DFT results

LuGaO3 (P63cm) was studied in r2SCAN meta-GGA, where its bulk modulus equals 185 GPa. YTa₇O₁₉ (P-6c2) was studied in r2SCAN meta-GGA, where its bulk modulus equals 201 GPa. B7C2N7 (Cm) was studied in r2SCAN meta-GGA, where its bulk modulus equals 132 GPa. Within r²SCAN+rVV10, Sr₃PbSe₄ (I4/mmm) is found to have a bulk modulus of 48 GPa.